Compound & Space group & Case & Method & Energy relative to the R3m ordering with 14% unlike pairs [meV atom⁻¹] \\
\hline
rhombohedral ordered In₀.₂Ga₀.₂Al₀.₆Sb & R3m, No. 160 & ordered R3m structure with 21% unlike-atom pairs & GGA-PBEsol & -0.346 \\